Simulation summary

compound & symmetry & system & method & remark & result \\
\hline
BaMnP2S8 & P-3 & (11-20) surface, 8.7 Å film & PBEsol+U & doubtful & net magnetic moment 0.31 μB per atom \\
ZrAg2 & I4/mmm & (100) surface, 7.0 Å film & DFT (r2SCAN) & - & surface energy 1.71 J/m² \\
RbGeF$_2$Cl & P2$_1$/m, #11 & neutral vacant rubidium site, supercell size: 40 atoms & r²SCAN+rVV10 & - & calculated widest gap near the Fermi level 3.634 eV; calculated gap between filled and empty levels 0.000 eV \\
PtMoHf$_2$Si$_2$ & Pmn2$_1$, #31 & zirconium substituting for hafnium (9-fold site), on 1 of 8 sublattice sites & r²SCAN+D3(BJ)-ATM & - & density of states within about 0.4 eV of the Fermi level 0.506 states/eV per atom \\